We ran r2SCAN on YRhPt2 (P4/mmm) and found that its mean Bader charge (Y) is 1.75 e, its mean Bader charge (Rh) is -0.33 e and its mean Bader charge (Pt) is -0.71 e.
We ran r2SCAN on tetragonal Ba3Au2Zn (P4/mmm) and found that its mean Bader charge (Ba) is 1.17 e, its mean Bader charge (Au) is -1.26 e and its mean Bader charge (Zn) is -1.01 e.
We ran r2SCAN on Sc2Ti3TaN6 (C2/m) and found that its mean Bader charge (Sc) is 1.77 e, its mean Bader charge (Ti) is 1.83 e, its mean Bader charge (Ta) is 2.15 e and its mean Bader charge (N) is -1.86 e.
We ran r2SCAN on trigonal La2O2Se (lanthanum oxyselenide) (P-3m1) and found that its mean Bader charge (La) is 2.03 e, its mean Bader charge (O) is -1.38 e and its mean Bader charge (Se) is -1.31 e.